Within MS2, a sheet of FeS (P4/nmm) (3 layers) (remark: doubtful) is found to have a density of states within about 0.2 eV of the Fermi level of 0.493 states/eV per atom.
Within optB88-vdW, InSn (C2/m) is found to have a density of states within about 0.2 eV of the Fermi level of 0.451 states/eV per atom and a mean Fermi velocity of 13.20 10⁵ m/s.
AuZr2 (I4/mmm) was studied in LDA, where its density of states within about 0.2 eV of the Fermi level equals 0.537 states/eV per atom and its mean Fermi velocity equals 4.176 10⁵ m/s.
the monoclinic tungsten diphosphide (100) surface (3.7 Å thin film) was studied in PW91, where its density of states within about 0.2 eV of the Fermi level equals 0.565 states/eV per atom.